With sX-LDA, we obtain for MgCd2Te3(110) surface (Cmc21, orthorhombic) (4.5 Å film) a valence band maximum below the vacuum level of 6.3 eV.